Simulation summary

Compound & Symmetry & Case & Method & Remark & Result \\
\hline
monoclinic ScY7O4 & C2 & - & hybrid DFT (HSE06) & - & density of states within about 0.4 eV of the Fermi level 0.419 states/eV per atom; energy of mixing from Sc2O and Y2O in the I41/amd structure 12.88 meV/atom \\
orthorhombic In3NiSr & Fmm2 & - & vdW-DF3-opt1 & doubtful & density of states within about 0.4 eV of the Fermi level 0.548 states/eV per atom \\
rhombohedral Al8Nb3Y & R3m & - & DFT (PBEsol) & - & density of states within about 0.4 eV of the Fermi level 0.467 states/eV per atom; shear modulus (Hill average) 86.01 GPa; Young's modulus (Hill average) 209.3 GPa; elastic constant C11 239.2 GPa; elastic constant C12 68.56 GPa; elastic constant C13 71.84 GPa \\
tetragonal Lu2Ba3O7 & I4/mmm & -1% (110) biaxial strain & r2SCAN+D3(BJ)-ATM & - & density of states within about 0.4 eV of the Fermi level 0.806 states/eV per atom; energy relative to the unstrained cell 1.904 meV/atom; mean in-plane stress, positive in tension -2.038 GPa \\
Mg3Cu3S4Te2 & P3m1 & at 1 GPa & DFT (PBEsol) & - & density of states within about 0.4 eV of the Fermi level 0.534 states/eV per atom \\
orthorhombic SnAl4Ga2La4Ge & Imm2 & - & hybrid DFT (HSE06) & - & density of states within about 0.4 eV of the Fermi level 0.353 states/eV per atom \\
triclinic SnGaPt10 & P-1 & - & optB88-vdW & - & density of states within about 0.4 eV of the Fermi level 0.848 states/eV per atom \\
monoclinic Re3S4SeTe & Cm & - & r2SCAN+D3(BJ) & - & density of states within about 0.4 eV of the Fermi level 0.371 states/eV per atom \\